Task: estimate the r2SCAN on r2SCAN+rVV10 geometries result for the adsorbed product of the step O-SiH(NMe2)2* + H2O → O-SiH(NMe2)(OH)* + HNMe2 (earlier: SiH(NMe2)3 binds at O-H and loses NMe2 as HNMe2) on a-SiO2 (4.1 OH/nm²) (θ = 0.69 nm⁻²) (remark: one small patch, and a learned potential made the glass; the surface is metastable, as it has a lower form; the product may have lower forms).
Answer: vacuum level (VL) shift due to the adsorbate, referenced to the adsorbate-free surface -0.31 eV

Q: What does r2SCAN on r2SCAN+rVV10 geometries give for reacted EtCOOH (split into C3H5O2 (on Al) and H (on O)) on pristine α-Al2O3(0001) (θ = 0.73 nm⁻²) (remark: other products may be lower)?
A: The vacuum level (VL) shift due to the adsorbate, referenced to the adsorbate-free surface is -0.21 eV.

Task: estimate the r2SCAN on r2SCAN+rVV10 geometries result for the adsorbed product of the step (O)2Hf(NMe2)2* + H2O → (O)2Hf(NMe2)(OH)* + HNMe2 (earlier: Hf(NMe2)4 binds at O-H and loses NMe2 as HNMe2, then the grafted group loses NMe2 as HNMe2 to another O-H) on hydroxylated monoclinic HfO2(-111), with 2.3 terminal OH and 2.3 bridging OH per nm² (coverage 0.76 per nm²) (remark: the product may have lower forms).
Answer: vacuum level (VL) shift due to the adsorbate, referenced to the adsorbate-free surface -0.36 eV

Task: estimate the r2SCAN on r2SCAN+rVV10 geometries result for intact adsorbed WF6 on Si3N4(0001) (β phase, NH2: 6.0 nm⁻², NH: 6.0 nm⁻²) (θ = 0.67 nm⁻²).
Answer: vacuum level (VL) shift due to the adsorbate, referenced to the adsorbate-free surface 1.17 eV